DFT results

| compound | space group | method | formation energy per atom [eV per atom] |
|---|---|---|---|
| ordered Al₀.₅In₀.₅N | R3̄m | MACE-MPA-0 (machine-learned potential) | -0.38 |